Calculated properties

| crystal | case | functional | remark | trap energy E_T − E_V for the +3/+2 transition, with respect to the InP valence band [eV] | trap energy E_T − E_V for the +2/+1 transition, with respect to the InP valence band [eV] |
|---|---|---|---|---|---|
| near-interface V_P at the Al₂O₃/InP(001) interface, In-terminated | 1.9 Å into the InP from interface 2, the lower cation-terminated (001) face of InP against Al2O3, at a site bonded to 4 In | TASK | one site in one model; a metastable level in HSE06; the defect moves or rebonds away from this site; includes a wider rearrangement of the stack; the same calculation in HSE06 missed its lab check | 1.04 | 0.67 |